The reaction [C4H9S]* + Mo(MeCp)(CO)2(NO) → [C4H9S]Mo(MeCp)(CO)(NO)* + CO (Mo(MeCp)(CO)2(NO) = dicarbonyl(methylcyclopentadienyl)(nitrosyl)molybdenum) at a full inhibitor layer of butanethiol (bound by BuSH → C4H9S* + ½ H2; 5.9 per nm²), less one molecule per cell, on bare Mo(110) (1.54 nm² cell) was studied in rev-vdW-DF2//r2SCAN+rVV10 (remark: not checked against measurements; from a constrained structure, not a true saddle; the top may be a constrained point on the way into the layer), where its apparent activation energy relative to the separated reactants equals 1.82 eV.
Within DFT-LDA, a 5-layer stack of WS2 in AbA CaC BcB CaC AcA stacking (site order: bottom to top, uppercase = anion) (remark: not checked against measurements) is found to have an interlayer distance between the facing atomic planes of layers 1 and 2 from the bottom of 2.937 Å, an interlayer distance between the facing atomic planes of layers 2 and 3 from the bottom of 2.942 Å, an interlayer distance between the facing atomic planes of layers 3 and 4 from the bottom of 2.942 Å and an interlayer distance between the facing atomic planes of layers 4 and 5 from the bottom of 2.948 Å.
Zr(NMe2)4 adsorbed on TiN(111), with a full layer of O in the places of the next N (coverage 0.68 per nm², intact) was studied in rev-vdW-DF2 (remark: partly dissociated, with a bond stretched by over 18%; an idealized termination; at best metastable, as a reacted form is lower in r2SCAN+rVV10; a bond of the surface opens), where its shortest bond from adsorbate N to surface Ti equals 1.98 Å.
Within RPBE, a Si dangling bond (backed by three Si, a centre of the Pb family) near the interface of Si0.75Ge0.25(110)/SiO2 interface with Si0.75Ge0.25 pseudomorphically strained to Si (0.9 Å into the Si0.75Ge0.25 from interface 1, total charge 0, reaction: Si• + HCl → Si-Cl + H) (remark: one path at one site in one model; the released atom ends up bonded, not free; not checked against measurements) is found to have a barrier for the forward reaction of 0.21 eV.
Within r2SCAN+rVV10//rev-vdW-DF2, the reaction Pt(MeCp)* → Pt* + (MeCp)* on Pt(111) (remark: the same calculation in rev-vdW-DF2 missed its lab check) is found to have an activation barrier relative to the adsorbed reactant of 0.43 eV.
the PbSnO3 defect pyrochlore (relaxed to zero stress) was studied in DFT-LDA (remark: not checked against measurements; the defect-pyrochlore cell's phonons weren't tested), where its total energy with respect to the perovskite phase equals 328.1 meV per formula unit.
The etch step (*N)2(*NH)TiF + HF(g) + H2O(g) → (*N)2TiF2···*NH2 + H2O(g) (HF adding across the Ti-N back bond (to *NH), with H2O as the proton's relay; Ti in place of the reacting Si atom) on β-Si3N4(0001) with 6.0 NH2 and 6.0 NH per nm² (1.50 nm² cell) was studied in HSE06-D3(BJ)//r2SCAN+rVV10 (remark: not checked against measurements), where its combined adsorption energy E_ads of both molecules in the pre-reaction complex (negative if favourable) equals -1.24 eV, its relative energy of the separated products (separated reactants = 0) equals -0.85 eV, its ΔE (separated reactants → adsorbed products) equals -1.15 eV and its desorption energy of the gas-phase product equals 0.30 eV.
Within DFT (r2SCAN), an O atom (bonded to 1 In and 2 Ga; 3.85 Å from the defect) at interstitial H (charge -1; as H on metal; nearest metals Ga at 1.6 Å, Zn at 2.5 Å, Ga at 2.7 Å, In at 2.9 Å and In at 3.3 Å) in amorphous In-Ga-Zn-O (In:Ga:Zn = 1:4:1) (remark: such values missed their lab check; a learned potential made the glass; usually not the lowest form at this charge) is found to have an electric quadrupole coupling constant C_Q of the O-17 nucleus of 5.52 MHz and a quadrupolar asymmetry parameter ηQ of 0.11.
AlN (wurtzite), Er content 41.7% of cation sites (zero pressure, single Al28Er20N48 SQS realization, uniform (no nucleation or domain walls) switching through the layered hexagonal structure) was studied in HSE06 on r2SCAN+rVV10 geometries (remark: 4f levels left out), where its computed Eg (at the transition state) equals 2.37 eV.
Within DFT (r2SCAN), the Σ3 (22-1)/(001) [1-10] asymmetric tilt GB in bcc W is found to have a radius of the largest sphere that contains no nucleus of 2.15 Å.
Within ωB97X-D3(BJ), gaseous GeH2Br⁺ (singlet, cation of: bromogermyl radical) is found to have a Ge Hirshfeld charge of 0.73 e, a Hirshfeld charge on each H atom of 0.05 e and a Br Hirshfeld charge of 0.17 e.
Within DFT (r2SCAN), an O atom (bonded to 2 In and 1 Zn at 2.02 to 2.14 Å) in amorphous In-Ga-Zn-O (In:Ga:Zn = 2:1:2) (pristine, quenched model 2) (remark: such values missed their lab check; a learned potential made the glass) is found to have an electric quadrupole coupling constant C_Q of the O-17 nucleus of 5.57 MHz and a quadrupolar asymmetry parameter ηQ of 0.32.
Pd5HgSe (P4/mmm, no. 123) (after r2SCAN structural relaxation) was studied in DFT (r2SCAN), where its ρλ along the a axis at constant λ equals 26.3 ×10⁻¹⁶ Ω m², its (ρ₀λ)_c, constant mean free path equals 27.1 ×10⁻¹⁶ Ω m² and its ρ0λ from the directionally averaged conductivity in the constant-mean-free-path approximation equals 26.5 ×10⁻¹⁶ Ω m².
GaN (wurtzite), Sc content 20.8% of cation sites (cell and ions relaxed to zero stress, single Ga38Sc10N48 SQS cell) was studied in hybrid DFT (HSE06) (remark: this method missed its lab check), where its computed Eg (counting any defect levels) equals 3.59 eV.
Within collision theory for hard spheres 5 Å across, the ligand redistribution NbF5(g) + Al(C2H5)3(g) → Nb(C2H5)F4(g) + Al(C2H5)2F(g) (remark: not checked against measurements; no saddle was found, and the real rate may be far lower; one step's saddle wasn't found in DFT) is found to have a decadic logarithm of an upper limit on the reaction rate constant in cm³ per molecule per second at 100 °C in the high-pressure limit of -9.6, a decadic logarithm of an upper limit on the reaction rate constant in cm³ per molecule per second at 200 °C in the high-pressure limit of -9.5, a decadic logarithm of an upper limit on the reaction rate constant in cm³ per molecule per second at 300 °C in the high-pressure limit of -9.5 and a decadic logarithm of an upper limit on the reaction rate constant in cm³ per molecule per second at 400 °C in the high-pressure limit of -9.5.
Within rev-vdW-DF2, Ni(111) with adsorbed Al(CH3)3 (remark: some starts fell apart, so it may be short-lived) is found to have an adsorption zero-point energy difference, adsorbed minus free state of 0.01 eV, an adsorbate net charge from Bader charge analysis of 0.51 e, an adsorbate-induced work function change, one adsorbate per 0.85 nm² of -0.81 eV and an ω_max of the adsorbate (harmonic) of 3012 cm-1.
An O atom (bonded to 3 In and 1 Ga; 2.52 Å from the defect) at an O vacancy (charge +2; the missing O was bonded to 3 In and 1 Zn; nearest metals In at 2.2 Å, In at 2.2 Å, In at 2.4 Å, Zn at 2.9 Å and In at 3.6 Å) in amorphous In-Ga-Zn oxide (In:Ga:Zn = 2:1:1) was studied in HSE06 on r2SCAN geometries (remark: such values missed their lab check; a learned potential made the glass; includes a lasting rearrangement of the glass), where its electric quadrupole coupling constant C_Q of the O-17 nucleus equals -2.61 MHz.
Within LAK on r2SCAN geometries, an O atom (bonded to 1 In and 3 Zn; 2.90 Å from the defect) at an O vacancy (charge 0; the missing O was bonded to 2 In and 2 Zn; nearest metals Zn at 1.7 Å, In at 1.8 Å, In at 2.1 Å, Zn at 2.9 Å and Zn at 3.5 Å) in a-In-Zn-O (cation ratio In:Zn = 1:2) (remark: such values missed their lab check; a learned potential made the glass; it may ionize in a larger cell; the sign means little, as η is near 1) is found to have an electric quadrupole coupling constant C_Q of the O-17 nucleus of 2.62 MHz.
Within r2SCAN+rVV10, one CO2 molecule in Si28B24N54C8H10 model of amorphous SiBCN with 8 at.% hydrogen (at the limiting constriction of one cell, ringed by 7 Si, 4 B, 1 C and 10 N atoms, centre 2.17 Å from the nearest atom of the unperturbed matrix, nearest contact O–H at 2.05 Å) (remark: not checked against measurements; the glass is a bond-switching model; for the intact gas, which may also react with the glass) is found to have a percolation barrier for permeation through the glass, measured from the free gas of 0.80 eV, a migration energy Em (deepest site to the peak of the lowest-barrier path across the glass) of 1.40 eV and a zero-point contribution to the permeation barrier of 0.04 eV.
The W_Al defect in alpha-Al2O3 (R-3c, no. 167) (defects of charge +3 at 1×10²⁰ cm⁻³, no scattering by free electrons or holes, mean over crystal directions) was studied in HSE06 (partly with r2SCAN force constants) + T-matrix and Boltzmann transport (remark: the same calculation in r2SCAN missed its lab check on dopants that give free carriers), where its lattice thermal conductivity κL at 300 K in the mass-only approximation for defect scattering equals 26.6 W/m·K.
Within transition-state theory on r2SCAN+rVV10, the reaction Ru(tmm)(CO)3 → RuC7H6O3* (in which its C bonds to the surface's O; Ru(tmm)(CO)3 = tricarbonyl(trimethylenemethane)ruthenium) on hydroxylated monoclinic ZrO2(-111), with 4.5 bridging OH per nm² (1.33 nm² cell, gas at 10 Pa) (remark: this method missed its lab check on sticking probabilities; with estimated vibrations) is found to have a log10(A / s⁻¹) for the reaction from the adsorbed state at 250 °C of 12.4 and a log10 of the forward rate constant from the adsorbed state (s⁻¹) at 250 °C of 5.4.
Within ωB97M-V//PBE0-D3(BJ), the gas-phase reaction Sn(NEt2)4 + HF → SnF(NEt2)3 + HNEt2 (remark: not checked against measurements) is found to have a heat of reaction at 298 K (ΔH, negative if exothermic) of -75.9 kJ/mol, a reaction free energy at 298 K and 1 bar of -97 kJ/mol, a reaction free energy at 500 K and 1 bar of -110 kJ/mol and a reaction free energy at 700 K and 1 bar of -122 kJ/mol.
Within DFT (r2SCAN), the V_C-As_Si complex in 4H-SiC (P6_3mc, no. 186) (hexagonal-site C plus hexagonal-site Si, spin moment 0 μB at q = +1, 1 μB at q = 0) (remark: such energies were too low in their lab check) is found to have a vertical PL energy, conduction band electron captured by the defect at q = +1 of 0.42 eV, a vertical photoionization energy for electron emission from charge state 0 of 1.50 eV, a vertical emission energy for radiative hole capture at charge state 0 of 1.11 eV and a vertical photoionisation energy for hole release from charge state +1 of 2.18 eV.
Within ωB97M-V//ωB97X-D3(BJ), gaseous Bi(NMe2)⁺ (cation of: (dimethylamido)bismuth) is found to have a spin multiplicity of the ground state of 2.
The removal of one surface atom as CuO(g) on Cu(110) slab, initially bare, with O surface coverage of 5.6 atoms per square nanometre (cell area 0.72 nm²) was studied in RPBE//r2SCAN+rVV10 (remark: not checked against measurements; a rebuilt layer, which a real surface needn't reach; an upper bound), where its removal energy of the most easily removed site found, with surface species providing any ligands equals 4.56 eV.
The reaction Si-CH3 + NH3 → Si-NH2 + CH4 of one molecule with one Si-CH3 bond in methylated silica glass (SiCOH) with equal numbers of methyl groups and Si atoms (simulation cell Si22C22O33H66) (one representative site, d(Si–C) = 1.84 Å, attacked Si bound to 3 O + 1 C, leaving C to 3 H + 1 Si, ∠Si–C–X = 109°, 111°, 113°) was studied in r2SCAN on r2SCAN+rVV10 geometries (remark: not checked against measurements; the glass is a bond-switching model; other bonds change too), where its energy of the molecular precursor state relative to the gas-phase molecule plus the empty glass equals 0.59 eV.
atomic Cl adsorbed on Al-terminated θ-CuAl2(001) precovered with 2.7 Al per nm² (1.46 nm² cell) was studied in rev-vdW-DF2 (remark: this method missed its lab check on clean surfaces), where its chemisorption or physisorption energy (negative if bound) equals -4.21 eV and its change in adsorption energy relative to the clean surface (positive = weaker binding) equals -0.31 eV.
Within RPBE on r2SCAN+rVV10 geometries, one Al atom on free-standing monolayer 1H-MoS2 with a vacancy of one Mo and all its six S neighbours (remark: the same calculation in r2SCAN+rVV10 missed its lab check; the empty opening is metastable) is found to have a binding energy at the most stable site, relative to the free atom (positive = bound) of 6.20 eV and an energy at the global minimum site vs. adatom on the pristine sheet of -5.20 eV.
an adlayer of Cp on Ni-terminated δ-Ni2Si(100) (axes b < a < c) (A = 1.05 nm²) was studied in rev-vdW-DF2, where its work function at an adsorbate density of 1.0 nm⁻² equals 4.44 eV, its mean Bader partial charge summed over each adsorbate, at 1.0 adsorbates per square nanometer equals -0.25 e, its work function at an adsorbate density of 1.9 nm⁻² equals 4.14 eV, its mean Bader partial charge summed over each adsorbate, at 1.9 adsorbates per square nanometer equals -0.30 e, its work function at an adsorbate density of 2.9 nm⁻² equals 4.21 eV and its mean Bader partial charge summed over each adsorbate, at 2.9 adsorbates per square nanometer equals -0.29 e.
Within DFT (r2SCAN), the recoil ejection of Ge(SH) from the surface of Ge(100)-(2×1), with one SH and one H on each dimer, and every SH on the same side of the row (center-of-mass impulse on Ge(SH) along the outward normal, with its Ge atom 2.38 Å below the highest atom and 3 Ge-Ge bonds to the substrate, cell area 1.28 nm², T = 0 K) is found to have a mean length of its Ge-Ge bonds to the surface (before the kick) of 2.48 Å, a Ge-S bond length within the group (before the kick) of 2.24 Å, a S-H bond length within the group (before the kick) of 1.35 Å and a net charge of the group from Bader analysis before the impulse of -0.01 e.
Within DFT (r2SCAN), a Zn atom (neighbours O at 1.85, 1.85 and 2.09 Å; H at 1.68 Å; nearest metal Ga at 3.10 Å; 1.68 Å from the defect) at interstitial H (charge 0; as H on metal; nearest metals Zn at 1.7 Å, Ga at 2.0 Å, Zn at 3.3 Å, Zn at 3.7 Å and In at 3.7 Å) in low-density amorphous InGaZnO4 (4.75 g/cm³) (remark: a learned potential made the glass; the structure isn't a minimum in HSE06; this form is never the stable one in HSE06) is found to have a site-projected s spin magnetisation (PAW sphere) of -0.016 electrons, an atomic p spin population (PAW sphere) of 0.007 electrons and a spin-up minus spin-down d occupation in the atom's PAW sphere of 0.101 electrons.
The mean spectrum of 8 random O atoms in amorphous In-Ga-Zn-O (In:Ga:Zn = 10:1:1) (no defects, quench #2, broadening = 1 eV, energy calibrated to expt. ZnO peak) was studied in r2SCAN with half a core hole (remark: not checked against measurements; a learned potential made the glass), where its cross section at the 1st of 2 maxima in the O K-edge NEXAFS spectrum equals 1.00 Mb and its σ_abs at O K-edge peak 2 of 2 equals 0.90 Mb.